First-principles data

## TaWMo2Se8 [#187], (0001) biaxial strain, ε∥ = -2.4%, ε⊥ = 0
PBE+D3(BJ) results
average DOS within approximately ±0.4 eV of the Fermi level: 0.225 states/eV per atom
strain energy per atom: 17.41 meV per atom
mean in-plane stress σ∥ (positive = tensile): -5.896 GPa

## ZrTa2C3 [P2/m]
r2SCAN results
mean atomic volume: 11.7 A^3/atom

## MgCdCa8Se10 [P3m1]
PBEsol results
mean atomic volume: 30.0 A^3/atom

## Pr [Fm-3m]
RPBE results
net spin moment: 2.83 μB per atom

## MoReSn2S8 [#156], biaxial ε∥ = +3%, (0001) plane
PBE+D3(BJ) results
average DOS within approximately ±0.4 eV of the Fermi level: 0.222 states/eV per atom
strain energy per atom: 25.12 meV per atom
mean in-plane stress σ∥ (positive = tensile): 6.510 GPa

## ordered Hf0.5Zr0.5N [#156]
MS2 results
average DOS within approximately ±0.4 eV of the Fermi level: 0.256 states/eV per atom

## GeSi3 [P3m1], -1.6% uniaxial strain along [0001]
GW (G₀W₀@PBE) results
calculated lowest direct band-gap energy E_dir: 1.061 eV

## ordered Na0.5Li0.5Te [#194], biaxial ε∥ = +1.5%, (0001) plane
PBEsol results
strain energy per atom: 1.980 meV per atom
mean in-plane stress σ∥ (positive = tensile): 0.792 GPa

## ordered CdSe0.25Te0.75 [#123]
PET-OMat-S (machine-learned potential) results
modulus of rigidity (Hill average): 22.30 GPa
polycrystalline Young's modulus (Hill): 57.58 GPa
elastic modulus C11: 74.88 GPa
elastic modulus C12: 36.99 GPa
elastic modulus C13: 26.41 GPa
elastic modulus C33: 83.71 GPa

## ordered Sn0.5Ge0.5S0.25Se0.75 [#6], applied [001]–[100] shear of +0.75%
r²SCAN+rVV10 results
average nearest-neighbor distance: 2.581 angstrom
shortest bond length from Se to its first coordination sphere: 2.523 angstrom
maximum first-shell Se–neighbour separation r_max: 2.804 angstrom

## NiV2S4 [#12]
optB88-vdW results
mean atomic volume: 14.9 A^3/atom

## SnGe [Pmna]
PBEsol results
mean atomic volume: 28.4 A^3/atom